Crystal	Symmetry	Theory	Electronic density of states near the Fermi level (within about 0.4 eV) [states/eV per atom]
NiAl7	P-1	PBE	0.419